Simulation summary

A neutral vacant fluorine site (5-fold site) in Fr₄TlF₅ [I4] (40-site supercell) was studied in DFT (r2SCAN), where its net spin magnetization integrated over the cell equals 1 Bohr magnetons and its maximum local spin moment equals 0.194 Bohr magnetons.

A tantalum atom occupying a copper lattice site in wurtz-stannite MgCu₂SiS₄ (substituted fraction x = 1/8) was studied in WC, where its net spin magnetization integrated over the cell equals 1.926 Bohr magnetons and its maximum local spin moment equals 0.821 Bohr magnetons.

Within N12, Bi substituting for Pd (site 2 of 2) in Ba2CaPd3O6 [Fmmm] (1 in 6) (remark: doubtful: the moment doesn't fit the electron count, so bands are partly filled on this k-mesh) is found to have a net spin magnetization integrated over the cell of 0.770 Bohr magnetons and a maximum local spin moment of 0.164 Bohr magnetons.

Within OFR2, an oxygen atom occupying a fluorine lattice site (2-fold site) in NaAgTl₂F₆ [R3] (substituted fraction x = 1/18) is found to have a net spin magnetization integrated over the cell of 1 Bohr magnetons and a maximum local spin moment of 0.454 Bohr magnetons.

A calcium atom occupying a sodium lattice site (next to 4 F and 2 H) in Na₄HF₃ [Pm3̄m] (substituted fraction x = 1/16) was studied in v2-sregTM (remark: doubtful), where its net spin magnetization integrated over the cell equals 0.004 Bohr magnetons and its maximum local spin moment equals 0.000 Bohr magnetons.

Within DFT-PBEsol, a neutral vacant oxygen site (site 3 of 4) in MgZrNb₂O₈ [P2] (48-site supercell) (remark: doubtful: two programs disagree under PBEsol) is found to have a net spin magnetization integrated over the cell of 2 Bohr magnetons.

Within DFT (r2SCAN), a neutral vacant bromine site (12-fold site) in layered antiperovskite Li₇O₂Br₃ [I4/mmm] (24-site supercell) is found to have a net spin magnetization integrated over the cell of 1 Bohr magnetons and a maximum local spin moment of 0.034 Bohr magnetons.

Within TPSSh, a neutral native molybdenum interstitial in W₃MoS₂Se₆ [P6̄m2] (36-site supercell) (remark: doubtful) is found to have a net spin magnetization integrated over the cell of 0.500 Bohr magnetons and a maximum local spin moment of 0.107 Bohr magnetons.

Within DFT (r2SCAN), a neutral vacant copper site in Gd₃Cu₃Sb₄ [I4̄3d] (40-site supercell) (remark: doubtful) is found to have a net spin magnetization integrated over the cell of 83.75 Bohr magnetons and a maximum local spin moment of 7.064 Bohr magnetons.

Within AM05, a neutral Hg vacancy in Cd2HgZnS4 [P1] (32-atom cell) (remark: doubtful: the moment doesn't fit the electron count, so bands are partly filled on this k-mesh) is found to have a net spin magnetization integrated over the cell of 1.075 Bohr magnetons and a maximum local spin moment of 0.196 Bohr magnetons.

Within DFT-PBEsol, Ag substituting for V in ilmenite-type CuVO3 [R-3] (1 in 8) is found to have a net spin magnetization integrated over the cell of 4 Bohr magnetons and a maximum local spin moment of 0.372 Bohr magnetons.

Within WC, a neutral Ge vacancy (site 1 of 2) in Ge2Si5 [I-4m2] (70-atom cell) is found to have a net spin magnetization integrated over the cell of 0.001 Bohr magnetons and a maximum local spin moment of 0.000 Bohr magnetons.

Within DFT (r2SCAN), a neutral vacant aluminum site (site 5 of 8) in Al₈PAs₅Sb₂ [Cm] (32-site supercell) (remark: doubtful) is found to have a net spin magnetization integrated over the cell of 0.439 Bohr magnetons and a maximum local spin moment of 0.063 Bohr magnetons.

Within SCAN, a neutral Mg vacancy in MgZnO2 [I-42d] (under +0.75% of biaxial strain in the (001) plane, 32-atom cell) is found to have a net spin magnetization integrated over the cell of 2 Bohr magnetons and a maximum local spin moment of 0.392 Bohr magnetons.

Cd substituting for In (site 2 of 3) in ScIn6AlN8 [C2/m] (1 in 12) was studied in DFT-PBEsol (remark: doubtful), where its net spin magnetization integrated over the cell equals 0.189 Bohr magnetons and its maximum local spin moment equals 0.032 Bohr magnetons.

A phosphorus atom occupying an oxygen lattice site in α-beryllia (with 4.17% phosphorus) was studied in TPSS, where its net spin magnetization integrated over the cell equals 1 Bohr magnetons and its maximum local spin moment equals 0.328 Bohr magnetons.

Within TASK, Sn substituting for As in NaH4AsO5 [P21/m] (1 in 4) is found to have a net spin magnetization integrated over the cell of 1 Bohr magnetons and a maximum local spin moment of 0.809 Bohr magnetons.

A copper atom occupying a germanium lattice site in germanium(IV) sulfide [I4̄2d] (substituted fraction x = 1/10) was studied in mBEEF, where its net spin magnetization integrated over the cell equals 0.999 Bohr magnetons and its maximum local spin moment equals 0.125 Bohr magnetons.

Within BEEF-vdW, an iron atom occupying a vanadium lattice site in MgV₂P₂O₁₀ [C2/m] (substituted fraction x = 1/6) is found to have a net spin magnetization integrated over the cell of 8.999 Bohr magnetons and a maximum local spin moment of 3.437 Bohr magnetons.

Within DFT-PBEsol, a rubidium atom occupying a barium lattice site in Ba₂OsHO₆ [Cm] (substituted fraction x = 1/10) (remark: not the ground state; doubtful: the moment doesn't fit the electron count, so bands are partly filled on this k-mesh) is found to have a net spin magnetization integrated over the cell of 3.851 Bohr magnetons and a maximum local spin moment of 0.365 Bohr magnetons.

A boron atom occupying a silicon lattice site in Zn₂SiO₅ [Imm2] (substituted fraction x = 1/4) was studied in r²SCAN+D4, where its net spin magnetization integrated over the cell equals 1 Bohr magnetons and its maximum local spin moment equals 0.172 Bohr magnetons.

A manganese atom occupying an yttrium lattice site in Y₃ScO₆ [R3̄] (with 16.7% manganese) was studied in r²SCAN+rVV10, where its net spin magnetization integrated over the cell equals 4 Bohr magnetons and its maximum local spin moment equals 3.464 Bohr magnetons.

A neutral vacant gallium site in gallium(II) iodide [C2/m] (24-site supercell) was studied in rVV10 (remark: doubtful), where its net spin magnetization integrated over the cell equals 0.486 Bohr magnetons and its maximum local spin moment equals 0.061 Bohr magnetons.

Within r²SCAN+D4, an arsenic atom occupying a sulfur lattice site (site 5 of 8) in Cd₃ZnS₄ [P3m1] (substituted fraction x = 1/24) is found to have a net spin magnetization integrated over the cell of 1 Bohr magnetons and a maximum local spin moment of 0.335 Bohr magnetons.

A molybdenum atom occupying a rhenium lattice site in scheelite-type rubidium perrhenate (substituted fraction x = 1/8) was studied in DFT (r2SCAN), where its net spin magnetization integrated over the cell equals 1 Bohr magnetons and its maximum local spin moment equals 0.225 Bohr magnetons.

Te substituting for Lu in M'-LuTaO4 [P2/c] (1 in 4) was studied in optPBE-vdW, where its net spin magnetization integrated over the cell equals 0.999 Bohr magnetons and its maximum local spin moment equals 0.313 Bohr magnetons.

A neutral vacant chlorine site in Cs₂MoCl₄I₂ [I4/mmm] (36-site supercell) was studied in r²SCAN+rVV10, where its net spin magnetization integrated over the cell equals 9 Bohr magnetons and its maximum local spin moment equals 1.893 Bohr magnetons.

A chlorine atom occupying a bromine lattice site in K₂CoF₂Br₂ [C2/m] (with 12.5% chlorine) was studied in DFT-PBEsol, where its net spin magnetization integrated over the cell equals 12 Bohr magnetons and its maximum local spin moment equals 2.534 Bohr magnetons.

Within r²SCAN+D3(BJ), a neutral vacant antimony site in Rb₄Au₂SbBi [Amm2] (32-site supercell) (remark: doubtful) is found to have a net spin magnetization integrated over the cell of 1 Bohr magnetons.

Within hybrid DFT (HSE06), a boron atom occupying a carbon lattice site in Mn₃SnC [Pm3̄m] (substituted fraction x = 1/7) is found to have a net spin magnetization integrated over the cell of 64.86 Bohr magnetons and a maximum local spin moment of 3.030 Bohr magnetons.

Within DFT (r2SCAN), an arsenic atom occupying a selenium lattice site (site 1 of 3) in Cd₇Se₃Te₄ [R3m] (substituted fraction x = 1/9) (remark: doubtful: the moment doesn't fit the electron count, so bands are partly filled on this k-mesh) is found to have a net spin magnetization integrated over the cell of 0.536 Bohr magnetons and a maximum local spin moment of 0.072 Bohr magnetons.

Sc substituting for Ti in TiSn2S2Se4 [P-3m1] (1 in 4) was studied in r²SCAN+D3(BJ)-ATM (remark: doubtful: the moment doesn't fit the electron count, so bands are partly filled on this k-mesh), where its net spin magnetization integrated over the cell equals 0.556 Bohr magnetons and its maximum local spin moment equals 0.056 Bohr magnetons.